DFT results

α-germanium(II) sulfide / rev-vdW-DF2 / calculated bandgap: 1.11 eV; vs observed: band gap = 1.6 eV